Simulation summary

With r²SCAN, we obtain for cubic sodium oxide Na$_{32}$O$_{15}$ (Im$\bar{3}$m) (non-spin-polarized) a volume of 14 Å³ per atom.

With r²SCAN, we obtain for LiIn2AsTe2 (Cc) (no spin) a volume of 32 Å³ per atom.

Calculations on the (11$\bar{2}$3) surface plane of rhombohedral As4 Cd1 Ga4 S1 (R3m) with r²SCAN+rVV10 (remark: may be polar) yield a surface energy of 0.9 J/m².

Calculations on rhombohedral calcium hafnium arsenide CaHfAs$_2$ (R$\bar{3}$m) with r²SCAN yield a bulk modulus of 79 GPa.

With rev-vdW-DF2, we obtain for rhombohedral strontium subnitride (R$\bar{3}$m) an exfoliation energy of 55.8 meV/Å².

Calculations on the (11-21) surface of PrPdSn (P-62m) with RPBE yield an adsorption energy of CH3 by RPBE of 0.66 eV.

With r²SCAN, we obtain for the (101) surface plane of orthorhombic lanthanum bismuth oxide La$_3$BiO$_6$ (Ibca) a surface energy of 0.7 J/m².

With r²SCAN+U+rVV10, we obtain for columbite-type nickel metavanadate (remark: the magnetic order is undecided) a largest atomic moment of 1.66 μB, a magnetisation of 0.27 T and a lead of parallel spins over the best other order of 0.0 meV per magnetic atom.

With r²SCAN+D4, we obtain for the (001) surface plane of tetragonal niobium selenide Nb$_2$Se (P4/nmm) a work function of 4.0 eV.

Calculations on rhombohedral intermetallic BaCu (R$\bar{3}$m) with rev-vdW-DF2 yield a density of 4.84 g/cm³, an energy above competing phases of -42 meV/atom and a states at Fermi level of 0.52 per eV per atom.

With HSEsol, we obtain for monoclinic magnesium metavanadate (C2/m) an energy of formation of -2.6 eV per atom. Measurements on it find a formation enthalpy of -2202 kJ/mol (298 K).

With r²SCAN+rVV10, we obtain for the (001) surface plane of tetragonal intermetallic ZrHg (P4/mmm) a surface energy of 1.9 J/m².